Sc3Mn2PdGe3 in Amm2 was studied in DFT (r2SCAN), where its enthalpy of formation equals -0.8 eV atom⁻¹.